When cesium praseodymium sulfate (Pnna) is calculated with r2SCAN meta-GGA, the Cs 5p orbital occupancy per atom is 6.0, the occupied Cs 5p band center relative to the valence band maximum is -5.06 eV, the Pr 5d orbital occupancy per atom is 1.1, the occupied Pr 5d band center relative to the valence band maximum is -3.58 eV, the S 3p orbital occupancy per atom is 1.2 and the occupied S 3p band center relative to the valence band maximum is -5.88 eV.
We ran r2SCAN meta-GGA on Sn₃CuTi₅ (P6₃/mcm) and found that its Ti 3d orbital occupancy per atom is 3.0, its normalized first moment of the occupied Ti 3d projected density of states about E_F is -1.50 eV, its Cu 3d orbital occupancy per atom is 9.7, its normalized first moment of the occupied Cu 3d projected density of states about E_F is -3.31 eV, its Sn 5s orbital occupancy per atom is 1.4 and its normalized first moment of the occupied Sn 5s projected density of states about E_F is -7.98 eV.
When Au7Sn3 (C2/m) is calculated with r2SCAN meta-GGA, the Au 5d orbital occupancy per atom is 9.7, the normalized first moment of the occupied Au 5d projected density of states about E_F is -4.57 eV, the Sn 5s orbital occupancy per atom is 1.7, the normalized first moment of the occupied Sn 5s projected density of states about E_F is -7.08 eV, the Sn 5p orbital occupancy per atom is 2.6 and the normalized first moment of the occupied Sn 5p projected density of states about E_F is -3.91 eV.
When In₄Mg₃Ba₂ (Cmce) is calculated with r2SCAN meta-GGA, the Ba 5p orbital occupancy per atom is 6.0, the normalized first moment of the occupied Ba 5p projected density of states about E_F is -13.96 eV, the In 5s orbital occupancy per atom is 1.5, the normalized first moment of the occupied In 5s projected density of states about E_F is -5.21 eV, the In 5p orbital occupancy per atom is 2.9 and the normalized first moment of the occupied In 5p projected density of states about E_F is -1.91 eV.
When AuK₂SbCl₆ (P1) is calculated with r²SCAN+rVV10, the K 3p orbital occupancy per atom is 6.0, the occupied K 3p band center relative to the valence band maximum is -12.64 eV, the Au 5d orbital occupancy per atom is 9.6, the occupied Au 5d band center relative to the valence band maximum is -2.08 eV, the Sb 5s orbital occupancy per atom is 1.9 and the occupied Sb 5s band center relative to the valence band maximum is -7.30 eV.
We ran r2SCAN meta-GGA on SnIn₃La₁₂ (P4/mmm) and found that its In 5p orbital occupancy per atom is 2.2, its normalized first moment of the occupied In 5p projected density of states about E_F is -1.17 eV, its Sn 5s orbital occupancy per atom is 1.3, its normalized first moment of the occupied Sn 5s projected density of states about E_F is -7.11 eV, its Sn 5p orbital occupancy per atom is 2.8 and its normalized first moment of the occupied Sn 5p projected density of states about E_F is -1.88 eV.
We ran r²SCAN+rVV10 on C₉H₁₅NO₃ (P2₁) and found that its C 2p orbital occupancy per atom is 2.7, its occupied C 2p band center relative to the valence band maximum is -4.66 eV, its H 1s orbital occupancy per atom is 0.6, its occupied H 1s band center relative to the valence band maximum is -4.63 eV, its O 2p orbital occupancy per atom is 4.6 and its occupied O 2p band center relative to the valence band maximum is -3.23 eV.
When SnSc₄AsTe₂ (P2/m) is calculated with r2SCAN meta-GGA, the As 4s orbital occupancy per atom is 1.6, the normalized first moment of the occupied As 4s projected density of states about E_F is -11.43 eV, the As 4p orbital occupancy per atom is 4.1, the normalized first moment of the occupied As 4p projected density of states about E_F is -3.32 eV, the Te 5s orbital occupancy per atom is 1.7 and the normalized first moment of the occupied Te 5s projected density of states about E_F is -12.42 eV.
We ran r2SCAN meta-GGA on MgScLa₁₄ (P4/mmm) and found that its La 5d orbital occupancy per atom is 2.4, its normalized first moment of the occupied La 5d projected density of states about E_F is -0.87 eV, its La 4f orbital occupancy per atom is 0.1, its normalized first moment of the occupied La 4f projected density of states about E_F is -0.54 eV, its Sc 3d orbital occupancy per atom is 1.5 and its normalized first moment of the occupied Sc 3d projected density of states about E_F is -0.63 eV.
We ran r2SCAN meta-GGA on Al₁₄ZnMg (Amm2) and found that its Zn 3d orbital occupancy per atom is 9.9, its normalized first moment of the occupied Zn 3d projected density of states about E_F is -7.85 eV, its Al 3p orbital occupancy per atom is 2.1 and its normalized first moment of the occupied Al 3p projected density of states about E_F is -4.43 eV.
We ran r2SCAN meta-GGA on Sc₃CSb (Cmcm) and found that its Sc 3d orbital occupancy per atom is 1.8, its normalized first moment of the occupied Sc 3d projected density of states about E_F is -1.95 eV, its C 2p orbital occupancy per atom is 3.5, its normalized first moment of the occupied C 2p projected density of states about E_F is -2.44 eV, its Sb 5s orbital occupancy per atom is 1.6 and its normalized first moment of the occupied Sb 5s projected density of states about E_F is -9.96 eV.
We ran r2SCAN meta-GGA on InAgF₄ (C2/c) and found that its Ag 4d orbital occupancy per atom is 10, its occupied Ag 4d band center relative to the valence band maximum is -0.57 eV, its In 5s orbital occupancy per atom is 0.4, its occupied In 5s band center relative to the valence band maximum is -6.71 eV, its In 5p orbital occupancy per atom is 0.5 and its occupied In 5p band center relative to the valence band maximum is -5.12 eV.
When Ga2SBr2 (P21/m) is calculated with r²SCAN+rVV10, the Ga 4s orbital occupancy per atom is 1.1, the occupied Ga 4s band center relative to the valence band maximum is -6.10 eV, the Ga 4p orbital occupancy per atom is 1.7, the S 3p orbital occupancy per atom is 4.6, the occupied S 3p band center relative to the valence band maximum is -1.82 eV and the Br 4p orbital occupancy per atom is 5.2.
We ran r²SCAN+rVV10 on Sc₂LaRb₃Se₆ (C2/m) and found that its Se 4p orbital occupancy per atom is 4.9 and its occupied Se 4p band center relative to the valence band maximum is -1.56 eV.
We ran r²SCAN+rVV10 on CuHPO₃·2H₂O (P2₁/c) and found that its O 2p orbital occupancy per atom is 5.1 and its occupied O 2p band center relative to the valence band maximum is -4.06 eV.
When Zr₅As₂Te₄ (R3̄m) is calculated with r²SCAN+rVV10, the Zr 4d orbital occupancy per atom is 3.2, the normalized first moment of the occupied Zr 4d projected density of states about E_F is -2.82 eV, the As 4s orbital occupancy per atom is 1.5, the normalized first moment of the occupied As 4s projected density of states about E_F is -12.00 eV, the As 4p orbital occupancy per atom is 3.7 and the normalized first moment of the occupied As 4p projected density of states about E_F is -4.11 eV.